Simulation summary

At the transition-state theory on HSE06-D3(BJ)//r2SCAN+rVV10 level, the reaction O-SiH(NMe2)2* + H → O-SiH(NMe2)(NMeCH2)* + H2 (hydrogen abstraction by a radical; following O-H* + SiH(NMe2)3 → O-SiH(NMe2)2* + HNMe2; the grafted Si is bonded to one O of the surface) on α-cristobalite SiO2(101) with 4.9 single Si-OH groups per nm² (lateral cell area of 1.63 nm²) (remark: not checked against measurements) shows a log₁₀ of the rate of crossing the barrier from the gas, per free site, in s⁻¹, at p = 1 Torr and T = 100 °C of 4.1, a log₁₀ of the rate of crossing the barrier from the gas, per free site, in s⁻¹, at p = 1 Torr and T = 200 °C of 4.3, a log₁₀ of the rate of crossing the barrier from the gas, per free site, in s⁻¹, at p = 1 Torr and T = 300 °C of 4.5 and a log₁₀ of the rate of crossing the barrier from the gas, per free site, in s⁻¹, at p = 1 Torr and T = 400 °C of 4.6.
At the scalar-relativistic r2SCAN level, an isolated pair of neutral W and Ir atoms (lowest electronic state found, spin-unrestricted) shows a spin-squared expectation value ⟨S²⟩ at 1.6 Å of 3.77, a spin-squared expectation value ⟨S²⟩ at 1.8 Å of 3.78 and a spin-squared expectation value ⟨S²⟩ at 2 Å of 3.79.
At the RPBE//rev-vdW-DF2 level, the loss of one H atom from adsorbed COOH to the Ni/Si-terminated NiSi(111) surface, leaving CO2* and H* (remark: not checked against measurements) shows a ΔEr (each adsorbed species calculated separately) of -0.63 eV.
According to RPBE//rev-vdW-DF2, the reaction C2H4* → CH2CH* + H* on Al/Rh-terminated RhAl(110) has an activation energy from the adsorbed reactant of 0.86 eV and a transition-state energy referenced to the vapour-phase reactant of 0.40 eV.
At the r2SCAN level, an In atom (with a share of the trapped electrons; neighbours O at 2.16, 2.19, 2.35 and 2.44 Å; nearest metal In at 2.97 Å; 4.5 Å from the defect) at interstitial H (charge -1; as a hydroxyl; nearest metals Zn at 2.5 Å, In at 2.7 Å, Zn at 2.7 Å, Ga at 3.0 Å and Zn at 3.2 Å) in underdense amorphous InGaZnO4 of density 5.24 g/cm³ (remark: such values missed their lab check, which had only other elements; a learned potential made the glass; metals trap two of the electrons, and in HSE06 such forms are almost never as stable as charge +1; includes a lasting rearrangement of the glass) shows a ¹¹⁵In NMR quadrupolar coupling parameter C_Q of -247 MHz and a ηQ of 0.69.
According to r2SCAN+rVV10, the reaction [C4H9S]* + Ti(NMe2)4 → NMe2* + [C4H9S]Ti(NMe2)3 (Ti(NMe2)4 = tetrakis(dimethylamido)titanium) at a full inhibitor layer of butanethiol (bound by BuSH + OH* → C4H9S* + H2O; 2.7 per nm²), less one molecule per cell, on amorphous TiO2 with 4.1 OH/nm² (slab cell with a surface area of 1.46 nm²) (remark: not checked against measurements; one patch of a glass that a learned potential made) has an E(separated products) − E(separated reactants) of 0.07 eV.
At the r2SCAN+rVV10//rev-vdW-DF2 level, cyclo[C(CF3)CHC(CF3)OSiHO] adsorbed on Ir(111) (remark: the same calculation in rev-vdW-DF2 missed its lab check) shows an E_f vs. HF(g), CH4(g), H2O(g), SiH4(g) and H2(g) of 5.72 eV.
At the r2SCAN+rVV10 level, bis(ethylcyclopentadienyl)ruthenium adsorbed on a full inhibitor layer of acetylacetone (enol) (bound by Hacac + OH* → C5H7O2* + H2O; 2.8 per nm²) on native oxide of Co metal (wurtzite CoO(0001) model, 5.7 bridging OH groups per nm²) (slab cell with a surface area of 1.40 nm²) shows an interatomic distance of the closest molecule–surface hydrogen–hydrogen pair of 2.18 Å, a z-position of the precursor Ru relative to the top heavy atom of the undisturbed layer of 1.8 Å and a Bader charge of the adsorbate of -0.01 e.
According to RPBE//rev-vdW-DF2, splitting of chemisorbed AlH3I into adsorbed AlH3 and an iodine adatom on Al-terminated Al3Ti(110) (remark: this method puts whole depositions too far uphill) has a ΔEr (each adsorbed species calculated separately) of -0.06 eV.
According to HISS, substitutional N at the O site in a-InGaZnO with In:Ga:Zn = 1:4:1 (remark: a learned potential made the glass; not checked against measurements, and a related check on crystals missed; a single hole may be bound too weakly) has a standard deviation among sites of the thermodynamic charge transition level (+1/0) of 0.42 eV, a standard deviation among sites of the thermodynamic charge transition level (0/-1) of 0.48 eV, a SD over sites of the (+1/0) CTL above the VBM of 0.35 eV and a SD over sites of the (0/-1) CTL above the VBM of 0.42 eV.
At the r2SCAN level, an O atom (bonded to 2 In and 2 Zn at 1.94 to 2.31 Å) in amorphous ternary oxide containing indium and zinc in a mole ratio of 1 to 3 (no defects, quench #3) (remark: such values missed their lab check; a learned potential made the glass) shows a ¹⁷O QCC (C_Q) of 3.53 MHz and a ηQ of 0.65.
At the PBE0-D3(BJ) level, gaseous CHCNH2 shows a μD of 1.80 D, a highest occupied molecular orbital (HOMO) level of -6.57 eV, a theoretical H-L gap of 6.23 eV, a zero-point energy (ZPE) of 117.0 kJ/mol and a standard-state entropy at 298 K of 253 J/(mol K).